Computed values

Within r2SCAN meta-GGA, Sr2Sc2Sn2O (space group I4/mmm) is found to have an avg. Bader charge (Sr) of 1.35 e, an avg. Bader charge (Sc) of 1.58 e, an avg. Bader charge (Sn) of -2.17 e and an avg. Bader charge (O) of -1.52 e.
Within r2SCAN meta-GGA, LaMg2Rh2 (space group P4/mbm) is found to have a plasma energy of 3.92 eV, an rms electron group velocity at EF of 6.08 ×10⁵ m/s, a λ × ρ0 of 20.1 ×10⁻¹⁶ Ω m², a lowest Drude plasma frequency of 3.49 eV, a maximum plasma frequency of 4.68 eV and a product of resistivity and electron mean free path along the most favourable axis of 14.3 ×10⁻¹⁶ Ω m².